Simulation summary

Q: What does PW91 give for Nb (niobium metal) [Im3̄m]?
A: The calculated bandgap energy is 0.0 eV.
As measured, it has a band gap of 0 eV (a metal, no gap).